First-principles data

Within HISS, the (100) surface of ordered In0.2Ga0.8P0.4As0.6 (space group I-4m2, no. 119) (film thickness 6.0 Å) (remark: doubtful: it includes the strain energy of another functional's geometry) is found to have a surface energy of 0.84 J/m2.
Within BEEF-vdW, the (001) surface of ScIrGa2 (space group P2_1/m, no. 11) (film thickness 14.4 Å) (remark: doubtful: it includes the strain energy of another functional's geometry) is found to have a surface energy of 1.21 J/m2.
The (11-20) surface of W4Mo3 (space group R3m) (6.7 Å film) was studied in r²SCAN, where its surface energy equals 3.40 J/m2.
Within SevenNet-l3i5 (machine-learned potential), the (100) surface of Cs2GeF2Cl4 (space group I4/mmm, no. 139) (film thickness 3.5 Å) is found to have a surface energy of 0.10 J/m2.
The (001) surface of Au3CuIn (space group Pmmn, no. 59) (film thickness 15.6 Å) was studied in HSE (remark: doubtful: it includes the strain energy of another functional's geometry), where its surface energy equals 0.82 J/m2.
The (11-20) surface of Lu2O2Se (space group P6_3/mmc, no. 194) (film thickness 3.7 Å) was studied in SCAN+rVV10 (remark: doubtful: it includes the strain energy of another functional's geometry), where its surface energy equals 1.15 J/m2.
Within AM05, the (010) surface of CdZn3Te4 (space group Cm) (10.9 Å film) (remark: doubtful: it includes the strain energy of another functional's geometry) is found to have a surface energy of 0.27 J/m2.
The (110) surface of Ta3Ag2 (space group I4/mmm, no. 139) (film thickness 9.5 Å) was studied in HSE (remark: doubtful: it includes the strain energy of another functional's geometry), where its surface energy equals 1.96 J/m2.
Within GGA-PBEsol, the (010) surface of ordered PbS0.4Se0.2Te0.4 (space group Imm2, no. 44) (film thickness 6.2 Å) is found to have a surface energy of 0.15 J/m2.
The (11-20) surface of BaSbAsO6 (space group P312, no. 149) (film thickness 5.1 Å) was studied in BEEF-vdW (remark: doubtful: it includes the strain energy of another functional's geometry), where its surface energy equals 0.73 J/m2.
The (001) surface of Ta2Nb9 (space group C2/m, no. 12) (film thickness 12.4 Å) was studied in r²SCAN, where its surface energy equals 2.67 J/m2.
Within r²SCAN, the (100) surface of ordered ZrIn0.5Al0.5 (space group I4/mmm, no. 139) (film thickness 8.6 Å) is found to have a surface energy of 1.45 J/m2.
The (001) surface of Mg2Sc2Zr (space group I4/mmm, no. 139) (film thickness 11.0 Å) was studied in DFT-LDA (remark: doubtful: it includes the strain energy of another functional's geometry), where its surface energy equals 0.77 J/m2.
The (110) surface of Mg2PdAu8 (space group C2/m) (11.6 Å film) was studied in mBEEF (remark: doubtful: it includes the strain energy of another functional's geometry), where its surface energy equals 1.12 J/m2.
The (010) surface of Sc2RhGeSi (space group C2/m) (8.0 Å film) was studied in r²SCAN+SOC (remark: doubtful: it includes the strain energy of another functional's geometry), where its surface energy equals 2.01 J/m2.
The (100) surface of Pt5NiGeSi2 (space group I-4m2) (7.8 Å film) was studied in HSE (remark: doubtful: it includes the strain energy of another functional's geometry), where its surface energy equals 1.43 J/m2.
The (111) surface of CuSn2 (space group Fm-3m, no. 225) (film thickness 11.1 Å) was studied in r²SCAN, where its surface energy equals 0.48 J/m2.
The (110) surface of L21 ZrNi2Ga (film thickness 4.3 Å) was studied in PET-MAD-S 1.6 (machine-learned potential), where its surface energy equals 1.68 J/m2.
Within PET-OMat-S (machine-learned potential), the (11-20) surface of HfAuAl (space group P63/mmc) (6.7 Å film) is found to have a surface energy of 1.50 J/m2.
The (110) surface of Ta3Ru2Al (space group P4/mmm) (8.4 Å film) was studied in SevenNet-l3i5 (machine-learned potential), where its surface energy equals 1.79 J/m2.
Within HSE03, the (110) surface of Hf3MnIr2 (space group P4/mmm, no. 123) (film thickness 9.2 Å) (remark: doubtful: it includes the strain energy of another functional's geometry) is found to have a surface energy of 1.40 J/m2.
Within DFT-LDA, the (100) surface of SrGaAlSe4 (space group P4/nbm) (15.3 Å film) (remark: doubtful: it includes the strain energy of another functional's geometry) is found to have a surface energy of 0.35 J/m2.
Within HSE, the (110) surface of HfPdCuIn (space group F-43m) (6.8 Å film) (remark: doubtful: it includes the strain energy of another functional's geometry) is found to have a surface energy of 1.64 J/m2.
Within r²SCAN, the (11-20) surface of Hf4C2AsSe (space group P-6m2, no. 187) (film thickness 5.1 Å) is found to have a surface energy of 2.25 J/m2.
Within HSE, the (110) surface of ordered ScIn0.8Ga0.2 (space group P4/mmm, no. 123) (film thickness 9.0 Å) (remark: doubtful: it includes the strain energy of another functional's geometry) is found to have a surface energy of 1.04 J/m2.
The (010) surface of Bi2SSe2 (space group Pnma) (4.1 Å film) was studied in PET-MAD-S 1.6 (machine-learned potential), where its surface energy equals 0.21 J/m2.
Within BEEF-vdW, the (010) surface of Zr3C2O (space group C2/m) (14.7 Å film) (remark: doubtful: it includes the strain energy of another functional's geometry) is found to have a surface energy of 2.24 J/m2.
The (11-20) surface of TlCdInBr6 (space group P312, no. 149) (film thickness 14.0 Å) was studied in r²SCAN, where its surface energy equals 0.14 J/m2.
Within GGA-PBEsol, the (101) surface of Ni8P (space group I4/mmm, no. 139) (film thickness 9.4 Å) is found to have a surface energy of 2.52 J/m2.
The (010) surface of Sr2Cu (space group Pnma, no. 62) (film thickness 8.6 Å) was studied in r²SCAN, where its surface energy equals 0.56 J/m2.
Within GGA-PBEsol, the (101) surface of IrO2 (space group P4_2/mnm, no. 136) (film thickness 5.2 Å) is found to have a surface energy of 1.86 J/m2.
The (110) surface of AuCu2Zn (space group Pmm2, no. 25) (film thickness 10.8 Å) was studied in r²SCAN+SOC, where its surface energy equals 1.18 J/m2.